Calculated properties

| Compound | Space group | System | Theory | Remark | Vacuum work function [eV] |
|---|---|---|---|---|---|
| Ir$_{2}$Si$_{2}$Sr | - | thin film exposing the (100) face, slab thickness of about 8 Å, indexed in the ordered cell, Ir atoms nearest the surface replaced with Ni | HISS | - | 3.8 |
| (100)-oriented Ir$_{4}$Ru$_{5}$ surface | I4/mmm | 4.0 Å thick film | DFT (PBEsol) | - | 4.6 |
| (010)-oriented CoPt$_{5}$ surface | Cmmm | 5.8 Å thick film | DFT (r2SCAN) | - | 5.5 |
| (0001)-oriented Ag$_{2}$Au$_{2}$Mg$_{3}$ surface | R-3m | 13.4 Å thick film | DFT (r2SCAN) | doubtful | 3.8 |
| (110)-oriented Fe$_{4}$Pt surface | I4/m | 13.8 Å thick film | hybrid DFT (HSE06) | - | 3.5 |
| In$_{3}$Zn$_{2}$ | - | thin film exposing the (100) face, thickness ≈ 11 Å, Ga substituted for the outermost In | hybrid DFT (HSE06) | - | 4.3 |
| (11-20)-oriented C$_{2}$GeNb$_{4}$Si surface | P-6m2 | 4.8 Å thick film | hybrid DFT (HSE06) | - | 4.1 |
| (110)-oriented PdSc$_{2}$Zr surface | P4/mmm | 4.6 Å thick film | r²SCAN+SOC | - | 3.3 |
| (100)-oriented NiPRh surface | P4/nmm | 8.7 Å thick film | HISS | - | 5.2 |
| (001)-oriented Mo$_{3}$Ta$_{4}$ surface | C2/m | 14.1 Å thick film | DFT (r2SCAN) | - | 3.8 |
| (10-10)-oriented Al$_{5}$Mn surface | P-62m | 8.1 Å thick film | DFT (PBEsol) | - | 3.8 |
| In2SSeTe | Cm | atomically thin sheet, 2 layers | rev-vdW-DF2 | doubtful | 5.1 |